First-principles data

r2SCAN predicts that Mn4Fe4Co7Si5 [R3m] has a net spin moment of 1.3 μ_B/atom.
PBE gives intermetallic NiGa [P213] a net spin moment of 0.0 μ_B/atom.
r2SCAN gives Li3SF [Pm-3m] a net spin moment of 0.0 μ_B/atom.
r2SCAN predicts that barium iron oxide (BaFe2O4) [Cmc21] has a net spin moment of 0.0 μ_B/atom.
r2SCAN predicts that rubidium calcium antimonide (RbCaSb) [P4/nmm] has a net spin moment of 0.0 μ_B/atom.
r2SCAN predicts that EuSeO3 [Pmn21] (remark: the magnetic order is undecided) has a net spin moment of 1.4 μ_B/atom.
r2SCAN gives SmPd2Ge [Pnma] (remark: 4f moments left out) a net spin moment of 0.0 μ_B/atom.
r2SCAN predicts that intermetallic BaAuPb [P-6m2] has a net spin moment of 0.0 μ_B/atom.